Simulation summary

Within LAK, LuY (P-3m1, no. 164) (4/4 superlattice) is found to have a density of states within about 0.4 eV of the Fermi energy of 1.527 states/eV per atom.
LaCoGe2Si (I4mm) was studied in WC, where its density of states within about 0.4 eV of the Fermi energy equals 0.387 states/eV per atom.
Within optB86b-vdW, PdPtAuZn (P4/mmm) (1 + 1 superlattice) is found to have a density of states within about 0.4 eV of the Fermi energy of 0.668 states/eV per atom.
Within rev-vdW-DF2, NbMoWAl (P4/mmm) (2 + 2 superlattice) is found to have a density of states within about 0.4 eV of the Fermi energy of 0.838 states/eV per atom.
HgCdS2 (P4/nmm, no. 129) (2/2 superlattice) was studied in DFT-r2SCAN, where its density of states within about 0.4 eV of the Fermi energy equals 0.266 states/eV per atom.
Within r²SCAN+rVV10, Ni5Cu5Mn2 (Pmm2, no. 25) (1/1 superlattice) (remark: not the ground state) is found to have a density of states within about 0.4 eV of the Fermi energy of 0.666 states/eV per atom, a spin polarisation near the Fermi level of -43.98 % and a largest on-site spin moment of 3.866 μB.
Within r²SCAN+rVV10, GaRhMo3V3 (R3, no. 146) (1/1 superlattice) is found to have a density of states within about 0.4 eV of the Fermi energy of 1.050 states/eV per atom.
ZnNb3 (Pm-3n, no. 223) was studied in MS-B86bl, where its density of states within about 0.4 eV of the Fermi energy equals 1.244 states/eV per atom.
Within WC, CaHfSb2 (R-3m) is found to have a density of states within about 0.4 eV of the Fermi energy of 0.262 states/eV per atom.
V3Al (Pm-3n) was studied in DFT-PBEsol, where its density of states within about 0.4 eV of the Fermi energy equals 1.499 states/eV per atom.
Within DFT (LDA), CaCoSn (P4/nmm) is found to have a density of states within about 0.4 eV of the Fermi energy of 0.852 states/eV per atom, a spin polarisation near the Fermi level of 3.57 % and a largest on-site spin moment of 0.453 μB.
ZnRu4V2Si (P4/nmm, no. 129) (2/2 superlattice) was studied in DFT-PBEsol, where its density of states within about 0.4 eV of the Fermi energy equals 0.338 states/eV per atom.
Within HSE12s, SnIn (P4/nmm, no. 129) (2/2 superlattice) is found to have a density of states within about 0.4 eV of the Fermi energy of 0.434 states/eV per atom.
Zr4S4Se3Te (P3m1, no. 156) was studied in DFT (LDA), where its density of states within about 0.4 eV of the Fermi energy equals 0.211 states/eV per atom.
GaInTa2Hf2 (P2/c, no. 13) (2/2 superlattice) was studied in DFT-PBEsol, where its density of states within about 0.4 eV of the Fermi energy equals 0.701 states/eV per atom.
Hf3Zr3Pt4Ni2 (P-1) (2 + 2 superlattice) was studied in DFT-HSE06, where its density of states within about 0.4 eV of the Fermi energy equals 0.517 states/eV per atom.
Within rSCAN, Pd2Li (Fd-3m, no. 227) is found to have a density of states within about 0.4 eV of the Fermi energy of 0.443 states/eV per atom.
WVO4 (Pmn2_1, no. 31) (2/2 superlattice) was studied in DFT-HSE06, where its density of states within about 0.4 eV of the Fermi energy equals 0.154 states/eV per atom, its spin polarisation near the Fermi level equals 31.75 % and its largest on-site spin moment equals 1.501 μB.
Within HSE12s, Pt2B (P4/mmm, no. 123) is found to have a density of states within about 0.4 eV of the Fermi energy of 0.223 states/eV per atom.
Within TASK, Co4Ir2WMo (Amm2, no. 38) (1/1 superlattice) (remark: doubtful) is found to have a density of states within about 0.4 eV of the Fermi energy of 0.692 states/eV per atom, a spin polarisation near the Fermi level of -18.49 % and a largest on-site spin moment of 1.396 μB.
MnFeCoGa (I-4m2) (3 + 3 superlattice) was studied in DFT-PBEsol (remark: doubtful), where its density of states within about 0.4 eV of the Fermi energy equals 0.837 states/eV per atom, its spin polarisation near the Fermi level equals 32.64 % and its largest on-site spin moment equals 2.489 μB.
Within vdW-DF, Cu5RhMoTa (Amm2, no. 38) (1/1 superlattice) is found to have a density of states within about 0.4 eV of the Fermi energy of 0.796 states/eV per atom.
PbPdS (Pca2_1, no. 29) was studied in DFT-HSE06, where its density of states within about 0.4 eV of the Fermi energy equals 0.172 states/eV per atom.
GaAlCo4Nb2 (P4/mmm, no. 123) (1/1 superlattice) was studied in WC, where its density of states within about 0.4 eV of the Fermi energy equals 0.476 states/eV per atom, its spin polarisation near the Fermi level equals 22.37 %, its largest on-site spin moment equals 0.987 μB, its magnetocrystalline anisotropy energy (MAE, easy axis positive) equals 0.000 meV per atom, its magnetocrystalline anisotropy energy density (positive for an easy axis) equals 0.001 MJ/m³ and its orbital magnetic moment of the most magnetic element equals 0.040 μB.